Computed values

Compound; Symmetry; experiment; Functional; Remark; Result
Cl8Li2RbRu; P-1, No. 2; -; DFT-HSE06; -; calculated least direct gap 0.91 eV
LaO3Rh; Cmcm, No. 63; "LaO3Rh (Pnma): band gap = 1.35 eV; LaO3Rh (perovskite, Pnma): band gap = 1.6 eV (approximate value)"; DFT-HSE06; -; "calculated least direct gap 2.50 eV; calculated band gap with spin-orbit coupling 2.50 eV"
BaCu2O4Sr; Amm2, No. 38; -; DFT-r2SCAN; -; calculated least direct gap 1.00 eV
low-temperature lawsonite CaAl2Si2O7(OH)2·H2O; Pna21, No. 33; -; DFT-r2SCAN; -; calculated least direct gap 6.02 eV
AlBr3; P21/c, No. 14; -; DFT-HSE06; -; "calculated least direct gap 5.21 eV; calculated band gap with spin-orbit coupling 5.15 eV"
KVMo2O8; C2/c; -; DFT-HSE06; -; calculated least direct gap 2.58 eV
CaCr2O7; P21, No. 4; -; DFT-HSE06; -; "calculated least direct gap 3.74 eV; calculated band gap with spin-orbit coupling 3.71 eV"
BaCoO2Cl; Cmcm; -; DFT-HSE06; -; calculated least direct gap 3.70 eV
CdHgSe2; I-42d, No. 122; -; r2SCAN+rVV10; -; "calculated least direct gap 0.16 eV; calculated band gap with spin-orbit coupling 0.06 eV"
Ag2S3Te; Cc, No. 9; -; GW (G₀W₀@r2SCAN); -; "calculated least direct gap 2.21 eV; quasiparticle weight at valence top 0.75; quasiparticle weight at conduction bottom 0.78; calculated band gap with spin-orbit coupling 2.17 eV; calculated least direct gap with spin-orbit coupling 2.17 eV"
DyO8Rb3V2; P-3m1, No. 164; -; DFT-HSE06; 4f levels left out; calculated least direct gap 5.10 eV
AlCoCu2O7Sr2; Ima2, No. 46; -; r2SCAN+U; -; calculated least direct gap 1.31 eV